Calculated properties

At the r2SCAN meta-GGA level, tetragonal Ag$_3$Ge$_5$As$_6$ (I-4, No. 82) shows a calculated band gap of 0.72 eV.